Simulation summary

La2YNi [Pnma] | r²SCAN | average volume per atom: 29.4 Å³ per atom
Ca47CrSn16O16 [I4/mmm] | r²SCAN | average volume per atom: 22.2 Å³ per atom
Nb6 Si5 [Ibam] | r²SCAN | average volume per atom: 15.7 Å³ per atom
SrNi2(AsO4)2 [R-3] | r2SCAN+U | average volume per atom: 12.1 Å³ per atom